Computed values

CuAuAl4 (P4/mmm) by r²SCAN → magnetic moment 0.00 μB/atom
Ta2BeB2 (P4/mbm, #127) by r²SCAN → formation energy -0.55 eV/atom
Be4Al7CrO16 (Pm, #6) by r2SCAN+U → shear modulus 160 GPa, Young's modulus 391 GPa
Na2NiBeGa4As3 (P63/mmc, #194) by r²SCAN → magnetic moment 0.00 μB/atom
RhSCl (P63mc) by HSE06 → calculated least direct gap 2.74 eV
LiC5 (C2/m, #12) by r²SCAN → volume 8.3 Å³/atom
pyrochlore Y2Ge2O7 (Fd-3m, #227), temperature: 300 by r²SCAN → lattice thermal conductivity along c at 300 K by the Boltzmann equation in r2SCAN 7.79 W/(m K)
Pd3P2Se6S2 (P-3m1, #164) by a photodiode's simulation (drift-diffusion, with HSE06's gap and AMSET on r2SCAN's bands) → bandwidth-efficiency product 0.00 GHz, quantum efficiency at 630 nm 0.00 %